Simulation summary

r2SCAN, for the best-conducting or the mean polarisation predicts that Na2Sb5O12 (R3, rhombohedral) has a photon energy at which transitions between bands give an ε2 of 1 for the best-conducting or the mean polarisation of 1.48 eV and an energy of the lowest plasmon for the best-conducting or the mean polarisation of 0.32 eV.
PBE0 predicts that beryllium chloride (BeCl2) (I-43m, cubic) has an electronic permittivity of 2.29, a lowest optical vibration at Γ of 77 cm⁻¹ and a highest vibration at Γ, with the longitudinal shift of 650 cm⁻¹.
r2SCAN, with independent particles gives Li5Ag4Sb3 (P3m1) a film's extinction coefficient k at 365 nm of 2.96 and a film's refractive index n at 365 nm of 3.68.
r2SCAN+U gives V2CaO4 (P2/c, monoclinic) a bulk modulus of 133 GPa.
r2SCAN, intrinsic part, bands filled at 300 K gives Hf3NH2 (R-3m, rhombohedral) a spin Hall conductivity in r2SCAN of -333 ħ/e S/cm and a spin Hall conductivity in r2SCAN with the spin along its own flow of 5 ħ/e S/cm.
Boltzmann equation in PET-MAD, on a structure that the potential relaxed and DFT didn't gives ScZn2KO4 (R-3m, rhombohedral) (temperature: 300) a mean lattice thermal conductivity at 300 K by the Boltzmann equation in a learned potential of 13.34 W/(m K), a lattice thermal conductivity in its best direction at 300 K by the Boltzmann equation in a learned potential of 17.36 W/(m K), a lattice thermal conductivity in its worst direction at 300 K by the Boltzmann equation in a learned potential of 5.32 W/(m K), a ratio of the best direction's lattice thermal conductivity to the worst's at 300 K by the Boltzmann equation in a learned potential of 3.27, a mean lattice thermal conductivity with one isotope of each element at 300 K by the Boltzmann equation in a learned potential of 13.78 W/(m K) and a mean width of the phonons, as a share of their frequency, at 300 K by the Boltzmann equation in a learned potential of 1.79 %.
an independent-particle absorption spectrum (r2SCAN, shifted to HSE06's gap) predicts that B6O7N5H11 (P2_1, monoclinic) (gap: HSE06, wavelength: 589, thickness: 500) has a calculated height of the onset of absorption above the band gap of 0.62 eV, a refractive index at 589 nm of 1.60 and a birefringence at 589 nm of 0.221.
HSE gives SnSi2N2 (Cmc2_1, orthorhombic) (temperature: 300) a lattice thermal conductivity in its best direction at 300 K by the Boltzmann equation in HSE06 of 61.35 W/(m K), a mean lattice thermal conductivity with one isotope of each element at 300 K by the Boltzmann equation in HSE06 of 51.18 W/(m K), a share of the heat-carrying phonons' scattering that is by four-phonon collisions at 300 K by the Boltzmann equation in HSE06 of 4.0 %, a free path beyond which half of the heat is carried at 300 K by the Boltzmann equation in HSE06 of 252.0 nm, a lattice thermal conductivity along a at 300 K by the Boltzmann equation in HSE06 of 35.53 W/(m K) and a lattice thermal conductivity along b at 300 K by the Boltzmann equation in HSE06 of 45.15 W/(m K).